{"formula": "Ca3CuIn3Si2", "sg": "P31m", "case": "neutral O interstitial, 27-atom cell", "xc": "DFT (LDA)", "DOS near E_F (about ±0.4 eV) [states/eV per atom]": 0.305}
{"formula": "orthorhombic Ni4Pd5", "sg": "Immm, #71", "case": "(001) face, 10.8 Å thin film", "xc": "DFT-r2SCAN", "nearest-neighbor distance averaged over all atoms [Å]": 2.561, "vertical distance between the film's topmost and bottommost nuclei [Å]": 9.465, "shortest interatomic contact [Å]": 2.510}
{"formula": "hexagonal InNi2CoSb", "sg": "P-6m2, #187", "case": "neutral Ni on the Sb site, 30-site supercell", "xc": "DFT-HSE06", "spin polarisation near the Fermi level [%]": -23.44, "net spin magnetic moment per cell [μ_B]": 12.63, "largest on-site spin moment [μ_B]": 1.710}
{"formula": "Y5Rh2Ag", "sg": "Fmmm", "case": "Cu substituting for Ag, 1 in 4", "xc": "DFT-PBEsol", "substitution energy E_sub [eV]": 0.5}
{"formula": "rhombohedral Zn3Cd4Te7", "sg": "R3m, #160", "case": "Tl at the Cd position (site 1 of 4), 1 in every 12 substituted", "xc": "SOGGA", "remark": "doubtful", "theoretical widest gap in the density of states around E_F [eV]": 0.261}
{"formula": "LiMnCl3", "sg": "R-3", "xc": "SevenNet-0 (machine-learned potential)", "enthalpy of formation [eV atom⁻¹]": -1.4}
{"formula": "cubic TiInAg3Se4", "sg": "P-43m, #215", "case": "neutral Ag vacancy, 36-atom supercell, referenced to the pure elements", "xc": "LAK", "remark": "doubtful: it includes the strain energy of another functional's geometry", "formation enthalpy [eV]": 1.0}
{"formula": "trigonal Al2NiTi", "sg": "P3m1, #156", "case": "(11-20) face, 9.8 Å thin film", "xc": "DFT-r2SCAN", "DOS near E_F (about ±0.2 eV) [states/eV per atom]": 0.726}
{"formula": "tetragonal InZn2Sc3", "sg": "P4/mmm, #123", "case": "(110) face, 11.7 Å thin film", "xc": "DFT-r2SCAN", "specific surface energy [J/m2]": 1.3}
{"formula": "Zn25Fe2Se27", "sg": "Imm2", "case": "close pair", "xc": "DFT-r2SCAN", "remark": "doubtful: the cells may differ in a second way, such as a distortion that only some of them made, so their differences needn't come from the stated change", "binding energy E_b of the defect pair (negative for attraction) [eV]": -0.334}
{"formula": "rhombohedral LaBaNO", "sg": "R3m, #160", "case": "neutral Ba on the La site, 28-atom supercell, referenced to the pure elements", "xc": "SevenNet-0 (machine-learned potential)", "formation enthalpy [eV]": 2.3}
{"formula": "NiWSi", "case": "(001) thin film, roughly 10 angstroms thick, using the ordered phase's crystallographic axes, outermost tungsten atoms replaced by cobalt", "xc": "DFT-r2SCAN", "total magnetic moment per atom [μB/atom]": 0.2}
{"formula": "rhombohedral Al6GaSb7", "sg": "R3m, #160", "case": "neutral Sb vacancy (site 7 of 7), 42-site supercell", "xc": "sX-LDA", "theoretical occupied-unoccupied gap [eV]": 0.000}
{"formula": "tetragonal Sn3Mg4Ba2Sb", "sg": "P-4m2, #115", "case": "Ge at the Sb position, 1 in every 4 substituted", "xc": "DFT-HSE06", "remark": "doubtful", "DOS near E_F (about ±0.4 eV) [states/eV per atom]": 0.214}
{"formula": "Sc3CoRh2Pt6", "sg": "C2/m", "xc": "DFT-r2SCAN", "DOS near E_F (about ±0.4 eV) [states/eV per atom]": 0.639, "spin polarisation near the Fermi level [%]": -9.77, "largest on-site spin moment [μ_B]": 2.164}
{"formula": "cubic CuMn4S8", "sg": "F-43m, #216", "xc": "PET-OMat-S (machine-learned potential)", "remark": "not the ground state", "enthalpy of formation [eV atom⁻¹]": -0.6}
{"formula": "orthorhombic scandium orthotantalate", "sg": "Pmn21, #31", "case": "(100) face, 5.9 Å thin film", "xc": "HISS+SOC", "CBM depth below vacuum [eV]": 2.1}
{"formula": "Tl2Cu2HfSe4", "sg": "C2/m", "xc": "r2SCAN+rVV10+SOC", "remark": "doubtful", "effective mass of electrons [m_e]": 0.35}
{"formula": "tetragonal AlAg8", "sg": "I4/mmm, #139", "case": "(100) face, 4.3 Å thin film", "xc": "DFT-r2SCAN", "nearest-neighbor distance averaged over all atoms [Å]": 2.793, "vertical distance between the film's topmost and bottommost nuclei [Å]": 2.776, "shortest interatomic contact [Å]": 2.763}
{"formula": "tetragonal Pt14MnNb", "sg": "P4/mmm, #123", "case": "neutral Pt vacancy (site 2 of 5), 32-site supercell", "xc": "DFT-r2SCAN", "remark": "doubtful", "net spin magnetic moment per cell [μ_B]": 9.198}
{"formula": "monoclinic Bi3CuO6", "sg": "P2/m, #10", "case": "(110) face, 12.6 Å thin film", "xc": "optB86b-vdW", "valence band maximum below the vacuum level [eV]": 5.4}
{"formula": "Sc3ZnO", "sg": "P63/m", "case": "neutral N interstitial, 30-atom cell", "xc": "DFT (LDA)", "DOS near E_F (about ±0.4 eV) [states/eV per atom]": 0.772}
{"formula": "Mo4TiS8Se2", "case": "two-dimensional structure", "xc": "DFT-r2SCAN", "remark": "doubtful", "CBM depth below vacuum [eV]": 5.8}
{"formula": "2H-barium nickel trioxide", "xc": "DFT-HSE06", "c44 [GPa]": 2.33, "Poisson's ratio (Voigt–Reuss–Hill average)": 0.382}